The etch step (*N)2SiF2 + H2O(g) → (*N)SiF2(OH) + *NH (H2O breaking the Si-N back bond; once the site has reacted with 1 HF) on amorphous Si3N4 with 4.3 NH2 and 4.3 NH per nm² (at the Si that starts bonded to F at 1.59, F at 1.61, N at 1.73 and N at 1.75 Å, whose 1.73 Å bond breaks, 1.16 nm² cell) was studied in r2SCAN+rVV10 (remark: this method missed its lab check on barriers; its edge-sharing tetrahedra may be unusually reactive; one patch of a glass that a learned potential made; one site of one small amorphous model; the surface is metastable, as it has a lower form), where its reaction barrier measured from the adsorbed initial state equals 1.66 eV, its TS energy relative to isolated reactants equals 1.15 eV and its Ea (reverse) equals 0.49 eV.

A surface Ti atom (bonded to 5 O, and to N of the adsorbate; 0.8 Å below the adsorbate-free surface's top heavy atom; one of 2 alike) beside the adsorbed product of the step Hf(NMe2)4 → Hf(NMe2)3* + NMe2* on clean anatase-TiO2(101) slab (coverage = 0.86/nm2) was studied in PBEsol ΔSCF on r2SCAN+rVV10 geometries (remark: its lab check passed, but had no case like this; its calibration, in a metal, may not carry over; the product may have lower forms; less sure, as electrons probably drifted into a level that the hole pulls down; less sure for a transition metal in a compound), where its Ti 2p3/2 binding energy (referenced to the vacuum level of the adsorbate-free surface, calibrated to one measured line) equals 462.76 eV.

Within harmonic transition-state theory on optB88-vdW//rev-vdW-DF2, the reaction TiNCl3* → TiCl3* + N* on N/Ti-terminated TiN(100) (remark: the same calculation in rev-vdW-DF2 missed its lab check on barriers) is found to have a log10 k_fwd (s⁻¹) at 200 °C of -14.4, a log10 k_fwd (s⁻¹) at 300 °C of -9.6, a log10 k_fwd (s⁻¹) at 400 °C of -6.2 and a log10 of the reverse rate constant in s⁻¹ at 300 °C, per site at unit coverages of 12.0.

the aqueous-phase H2O2 oxidation of the Si-Si bond in a SiH2(OH)-Si(GeH3)3 cluster representing SiGe (3 additional explicit water molecules, 1 M etchant, stepwise oxidation) was studied in ωB97M-V/C-PCM//B3LYP-D4 (remark: this method missed its lab check), where its Gibbs free energy barrier at 25 °C (largest rise from the reactants or any preceding minimum) equals 93.4 kJ mol⁻¹ and its lg(k/s⁻¹) per bond from Eyring theory at 25 °C and c(etchant) = 1 mol/L equals -3.6.

Within r2SCAN+rVV10//rev-vdW-DF2, the reaction Al(N(CH3)2)(acac)* → Al(N(CH3)2)* + acac* on Al-terminated θ-CuAl2(001) (acac: acetylacetonate) (remark: the same calculation in rev-vdW-DF2 missed its lab check; DFT didn't follow the whole path) is found to have a barrier height from the adsorbed reactant to the transition state of 1.10 eV.

Within RPBE//r2SCAN+rVV10, the reaction Ga(CH3)3(g) + H* → Ga(CH3)2* + CH4(g) (exchange with a surface group; the molecule's C atom bonds to the surface group's H atom, and the rest of the molecule stays on the surface) at a surface P atom on H-covered In0.5Ga0.5P(001)-2×2 (one hydrogen bonded to each dimer, in-plane cell area 1.28 nm²) (remark: not checked against measurements; one random arrangement of the alloy) is found to have a reactant adsorption energy (negative if bound) of 0.06 eV, a net reaction energy including product desorption, from separated reactants to separated products of -0.57 eV, a pre-desorption reaction energy, from separated reactants to adsorbed products of -0.42 eV and a product desorption energy of -0.15 eV.

InGaZnO4 (R3m) with W on 25% of the In sites (3.1×10²¹ cm⁻³) (crystal with Ga and Zn in separate layers, periodic array of neutral dopants, at the undoped r2SCAN lattice, no spin-orbit coupling) was studied in r²SCAN (remark: not checked against measurements; dopant states pin the Fermi level, so the carrier count is an estimate), where its mean energy of the minority-spin W d level in the conduction band (above the valence band edge) equals 5.11 eV, its bottom of the minority-spin W d level in the conduction band (above the valence band edge) equals 4.42 eV, its top of the minority-spin W d level in the conduction band (above the valence band edge) equals 5.72 eV, its occupation of the minority-spin W d state in the CB equals 0.0 % and its share on W of the minority-spin W d level in the conduction band equals 56 %.

Within r2SCAN + dilute-defect thermodynamics, a calcium vacancy defect (VCa) in Al2Ca (Fd-3m, no. 227) (remark: not checked against measurements) is found to have a low-T effective defect formation energy, E_f^eff, for the on-stoichiometry crystal of 1.45 eV.

6.25% Si-substituted polar orthorhombic HfO2 (Pca21) with layer-by-layer dopant filling of adjacent cation planes normal to b (Hf30Si2O64 supercell, zero stress) was studied in GGA-PBEsol (remark: linear only in small fields), where its average low-frequency dielectric constant at constant strain equals 23.8, its κ along the long axis a (static, fixed strain) equals 19.8, its static relative permittivity εr along the b axis at constant strain equals 25.5 and its clamped static relative permittivity along the polar axis c equals 26.1.

Within RPBE//r2SCAN+rVV10, the reaction SiCl2(g) + H* → SiHCl2* (insertion in a surface bond) at a surface Si atom on unrelaxed (coherent) Si0.5Ge0.5(001)-(2×1) layer with the in-plane lattice of Si, −2.0% strain, H-terminated surface (A = 2.36 nm² per surface cell) (remark: not checked against measurements; one random arrangement of the alloy) is found to have an activation energy with respect to the adsorbed reactant of 0.45 eV, an ETS relative to separated reactants of 0.73 eV, an energy barrier of the reverse step of 1.91 eV and an overall barrier height, largest energy difference between any state and a later, higher one of 0.73 eV.

a pair of neutral Ga and Tl atoms in vacuum (lowest electronic state found, relative to the separated-atom limit) was studied in scalar-relativistic Hartree-Fock (remark: not checked against measurements), where its interaction energy ΔE_int at 0.35 Å equals 8710.1 eV, its interaction energy ΔE_int at 0.4 Å equals 5989.9 eV, its interaction energy ΔE_int at 0.45 Å equals 4238.8 eV, its interaction energy ΔE_int at 0.5 Å equals 3036.8 eV, its interaction energy ΔE_int at 0.6 Å equals 1598.3 eV and its interaction energy ΔE_int at 0.7 Å equals 901.0 eV.

Within r2SCAN+rVV10, a substrate-free HfO2 film 7 cation layers thick, cut parallel to the (100) plane of the antipolar Pbca crystal (orientation given in the axes of a 10.0 × 5.2 × 5.0 Å cell, both faces clean) (remark: this method missed its lab check) is found to have a cation interlayer relaxation Δd_1,2 vs. bulk (counted from the higher-E_vac surface) of -2.3 %, a cation interlayer relaxation Δd_2,3 vs. bulk (counted from the higher-E_vac surface) of 0.1 %, a cation interlayer relaxation Δd_3,4 vs. bulk (counted from the higher-E_vac surface) of -0.1 %, a cation interlayer relaxation Δd_4,5 vs. bulk (counted from the higher-E_vac surface) of 0.0 %, a cation interlayer relaxation Δd_5,6 vs. bulk (counted from the higher-E_vac surface) of -1.0 % and a cation interlayer relaxation Δd_6,7 vs. bulk (counted from the higher-E_vac surface) of 5.0 %.

An O atom (bonded to 3 In and 1 Zn; 3.33 Å from the defect) at interstitial H (charge +1; as a hydroxyl; nearest metals In at 2.6 Å, In at 2.7 Å, In at 2.7 Å, In at 2.8 Å and In at 3.0 Å) in amorphous In-Zn oxide (In:Zn = 5:1) was studied in LAK on r2SCAN geometries (remark: such values missed their lab check; a learned potential made the glass), where its ¹⁷O QCC (C_Q) equals 3.46 MHz.

The reaction Si-Si + HF → Si-F + H-Si of one molecule with one Si-Si bond in hydrogenated amorphous Si network (H12Si108) in which 10% of the atoms are H (attack on Si with 4 Si neighbours at one 2.49 Å bond chosen for a low-lying transition state, the departing Si having 4 Si neighbours at 82°, 111° and 132° to the bond) was studied in PBE0-D3(BJ) on r2SCAN+rVV10 geometries (remark: barely checked against measurements; a learned potential made the glass; other bonds change too; probably about 0.2 eV too low, to judge by coupled cluster on molecules; the highest of 2 saddles), where its activation energy Ea from the lowest-energy pre-reaction state at the bond equals 0.91 eV.

Within r2SCAN+rVV10, single titanium adatom on suspended monolayer GaSe without defects (adatom at its binding site) (remark: this method missed its lab check) is found to have an atom–sheet distance, measured from the sheet's mid-plane of 4.25 Å.

Within r2SCAN-D4//ωB97X-D3(BJ), the gas-phase dissociative electron attachment e⁻ + HfF2(OH)2 → HfF(OH)2⁻ + F (remark: not checked against measurements) is found to have an Eth (thermochemical, 0 K) of 6.35 eV.